Computed values

PET-MAD-S 1.6 (machine-learned potential) run on Ag4PdCuSn2 (space group Pm), Zn substituting for Pd, 1 in 4 finished: substitution energy = 0.70 eV
PBE+D3 run on trigonal SnPbGe₂ (11-20) (space group P3m1, #156), 8.9 Å thick finished: theoretical E_gap = 0.20 eV